{"formula": "LaPdSiH", "sg": "Imm2", "case": "non-spin-polarized", "xc": "r2SCAN", "formation energy [eV per atom]": -0.8}